Within r2SCAN shifted to the HSE06 gap, Tl5NpO6 [C2/m] is found to have a long-wavelength index of refraction of 2.44, an ion-clamped dielectric constant of 5.95, an index of refraction n for 589 nm light of 2.60, a birefringence in the long-wavelength limit of 0.075, a 589 nm birefringence of 0.102 and a photon energy hν at the 1 per micron onset of direct absorption of 2.59 eV.

Within r2SCAN+rVV10, the 121Sb Mössbauer spectrum of Ho5PdSb2 [Pnma] is found to have an isomeric shift of Sb referred to InSb of 1.80 mm/s, a quadrupolar coupling constant at the Sb nucleus of 2.45 mm/s, a Sb-site V_zz of -5.59 ×10²¹ V/m² and a η of the EFG at Sb of 0.80.

ScZrMoO6 [P42nm, tetragonal] was studied in r2SCAN+U, where its ratio of bulk modulus to shear modulus equals 2.23, its longitudinal elastic wave velocity (v_l) equals 8.19 km/s, its sound velocity v_T (shear mode) equals 4.34 km/s, its Debye velocity equals 4.85 km/s, its Debye temperature equals 630 K and its minimal lattice thermal conductivity (k_min) equals 1.8 W m-1 K-1.

Within DFT-r2SCAN, V2Os2Al [I4/mmm, tetragonal] is found to have an avg. Bader charge (V) of 0.83 e, an avg. Bader charge (Os) of -1.93 e and an avg. Bader charge (Al) of 2.19 e.

Within DFT-r2SCAN, Ca2Pd6Sb [C2/m, monoclinic] is found to have a 400–700 nm absorption cross section per volume of a sphere in water in the small-particle limit of 22 μm²/μm³ and a 700–1350 nm absorption cross section per volume of a sphere in water in the small-particle limit of 5.8 μm²/μm³.

Within DFT-r2SCAN, Cu2MnGe [P4/mmm, tetragonal] is found to have a maximum spin moment within an atomic sphere of 3.59 μ_B.

Within DFT-r2SCAN, CoPt8 [I4/mmm, tetragonal] is found to have a D(E_F) with spin-orbit interaction of 1.07 per eV per atom and an E_coh (SOC) of 5.16 eV per atom.

Within r2SCAN shifted to the HSE06 gap, SrCu3O4 [Pm-3n] is found to have a long-wavelength index of refraction of 2.65, an ion-clamped dielectric constant of 7.03, an index of refraction n for 589 nm light of 3.03, a photon energy hν at the 1 per micron onset of direct absorption of 2.66 eV, a calculated absorption onset relative to the band gap of 0.37 eV and a photon energy hν at the 10 per micron onset of direct absorption of 2.74 eV.

Within r2SCAN+rVV10, Cs2AuVS4 [Fddd, orthorhombic] is found to have a ΔH_f of -1.11 eV per atom.

Within DFT-r2SCAN, MgZr3P4 [P2/c] is found to have a ρλ along the worst axis of 23.4 ×10⁻¹⁶ Ω m².

K3AmSi2O7 [Cmcm, orthorhombic] was studied in DFT-r2SCAN, where its effective mass of electrons equals 17.00 mₑ.

Within r2SCAN shifted to the HSE06 gap, SrOsTeO6 [P312, trigonal] is found to have a calculated absorption onset relative to the band gap of 0.00 eV, a photon energy hν at the 10 per micron onset of direct absorption of 0.47 eV, an α_direct at λ = 589 nm of 0.58 per μm and a photovoltaic efficiency limit of a 0.5 μm film from direct optical transitions of 8.6 %.